Calculated properties

Formula, Space group, Case, Method, Remark, Result
Ti3MgLi2O8, R-3m, -, r2SCAN, -, calculated density 3.49 g/cc; energy above the lowest-energy combination of other phases 30 meV/atom; cohesive energy (E_coh) 6.05 eV/atom
InKSe2, I-42d, -, HSEsol, -, ΔE_f -1.0 eV/atom
LiTh2Co3, P63/mmc, no spin, r2SCAN, -, ΔE_f 0.1 eV/atom
Bi2Au2AgK3, C2/m, -, r2SCAN+rVV10, -, calculated density 5.68 g/cc; energy above the lowest-energy combination of other phases 69 meV/atom; cohesive energy (E_coh) 2.65 eV/atom
Rh2Ir2Pt2Al7, R-3m, -, r2SCAN, -, calculated density 10.45 g/cc; energy above the lowest-energy combination of other phases 14 meV/atom; cohesive energy (E_coh) 5.83 eV/atom; electronic density of states at the Fermi level N(E_F) 0.28 per eV per atom
NaPS3, C2221, -, r2SCAN, -, net magnetization 0.0 μB per atom
Co2NBr, C2, -, r2SCAN+rVV10, -, volume per atom 15 Å^3/atom
NiVO(AsO4), C2/c, -, r2SCAN+U, the magnetic order is undecided, maximum local magnetic moment 1.71 μ_B; saturation magnetic polarisation J_s 0.50 T; energy of the lowest non-ferromagnetic order relative to the ferromagnetic state 0.0 meV per magnetic atom